First-principles data

According to r²SCAN, Ru$_{2}$AlGe (space group P4/mmm, #123) has a unscreened plasma energy of free electrons of 6.43 eV, a lowest plasmon of 1.59 eV, a width of clear window above plasmon of 0.00 eV, a sunlight absorbed by an opaque piece of 45 %, a daylight through a 10 nm film of 39 % and a width of hyperbolic range of 0.00 eV.
At the r²SCAN level, ordered Hf$_{1.5}$Ti$_{0.5}$Zn (space group P4mm, #99) shows a unscreened plasma energy of free electrons of 3.88 eV, a least unscreened plasma energy over polarisations of 2.82 eV, a lowest plasmon of 8.04 eV, a sunlight absorbed by an opaque piece of 46 %, a daylight through a 10 nm film of 20 % and a width of hyperbolic range of 0.00 eV.